Computed values

Cd2TeSe (P-4m2), neutral Te vacancy, 32-atom cell, from the pure elements; LDA (remark: doubtful: it includes the strain energy of another functional's geometry); formation energy 2.85 eV
tetragonal hafnium zirconium nitride HfZrN2 (P4/mmm), V_Hf⁰, 32-atom supercell at -0.8% (001) epitaxial strain; PBE; average DOS within approximately ±0.4 eV of the Fermi level 0.285 states/eV per atom
Ta2NbSi6 (C222), (001) surface, 13.1 Å film; rev-vdW-DF2; E_vac − EF 4.54 eV
trigonal scandium indium nitride Sc2InN3(10-10) slab (P-3m1), 11.1 Å thick film; r²SCAN; EA 3.27 eV